NiPtZn3 (C2/c) was studied in r2SCAN, where its field gradient Vzz (Pt) equals 11.7 ×10²¹ V/m² and its field gradient's asymmetry (Pt) equals 0.55. AgSr₃Ba (Pm3̄m) was studied in r2SCAN, where its field gradient Vzz (Sr) equals -7.31 ×10²¹ V/m², its quadrupole coupling size (Sr) equals 53.9 MHz and its highest NQR line (Sr) equals 8.99 MHz. Bi₂AuAgSr₂ (P6̄m2) was studied in r2SCAN+rVV10, where its field gradient Vzz (Au) equals 28.4 ×10²¹ V/m², its field gradient's asymmetry (Au) equals 0.00, its quadrupole coupling size (Au) equals 376 MHz and its highest NQR line (Au) equals 188 MHz. Within r2SCAN+rVV10, Tl5AuCl4 (I4/m) is found to have a field gradient Vzz (Au) of -2.09 ×10²¹ V/m², a field gradient's asymmetry (Au) of 0.00, a quadrupole coupling size (Au) of 27.6 MHz and a highest NQR line (Au) of 13.8 MHz. HgRb₆S₄ (P6₃mc) was studied in r2SCAN+rVV10, where its field gradient Vzz (Hg) equals 2.78 ×10²¹ V/m², its field gradient's asymmetry (Hg) equals 0.00, its quadrupole coupling size (Hg) equals 26.0 MHz and its highest NQR line (Hg) equals 13.0 MHz. Within r2SCAN, Au₂CaSrP₂ (P3̄m1) is found to have a field gradient Vzz (Au) of 53.7 ×10²¹ V/m², a field gradient's asymmetry (Au) of 0.00, a quadrupole coupling size (Au) of 711 MHz and a highest NQR line (Au) of 355 MHz. Within r2SCAN, LaIrGeP (P4/nmm) is found to have a field gradient Vzz (Ir) of 2.53 ×10²¹ V/m² and a field gradient's asymmetry (Ir) of 0.00. Within r2SCAN, PtIr₃ (P4/mmm) is found to have a field gradient Vzz (Pt) of 0.35 ×10²¹ V/m² and a field gradient's asymmetry (Pt) of 0.00. Within r2SCAN, IrRh₂ (I4/mmm) is found to have a field gradient Vzz (Ir) of 1.31 ×10²¹ V/m², a field gradient's asymmetry (Ir) of 0.00, a quadrupole coupling size (Ir) of 25.8 MHz and a highest NQR line (Ir) of 12.9 MHz. Ba5Sr4In4 (I4/m) was studied in r2SCAN, where its field gradient Vzz (Sr) equals 1.38 ×10²¹ V/m², its field gradient's asymmetry (Sr) equals 0.76, its quadrupole coupling size (Sr) equals 10.2 MHz, its highest NQR line (Sr) equals 1.61 MHz, its field gradient Vzz (In) equals -5.89 ×10²¹ V/m² and its field gradient's asymmetry (In) equals 0.44. Y3RhPt2Al2Sn (Amm2) was studied in r2SCAN, where its field gradient Vzz (Pt) equals 39.2 ×10²¹ V/m² and its field gradient's asymmetry (Pt) equals 0.05. Within r2SCAN, GaPtCaBa (Amm2) is found to have a field gradient Vzz (Pt) of 26.5 ×10²¹ V/m² and a field gradient's asymmetry (Pt) of 0.64. Within r2SCAN, AuRhY₂C (P4/mmm) is found to have a field gradient Vzz (Au) of -7.00 ×10²¹ V/m² and a field gradient's asymmetry (Au) of 0.00. Au₂Ag₃Ca₄ (P3̄m1) was studied in r2SCAN, where its field gradient Vzz (Au) equals -13.8 ×10²¹ V/m², its field gradient's asymmetry (Au) equals 0.00, its quadrupole coupling size (Au) equals 182 MHz and its highest NQR line (Au) equals 91.2 MHz. PtPdNi₃ (C2/m) was studied in r2SCAN, where its field gradient Vzz (Pt) equals -2.72 ×10²¹ V/m² and its field gradient's asymmetry (Pt) equals 0.68. Within r2SCAN, Pd4PtIn (Cmmm) is found to have a field gradient Vzz (Pt) of -8.32 ×10²¹ V/m² and a field gradient's asymmetry (Pt) of 0.69.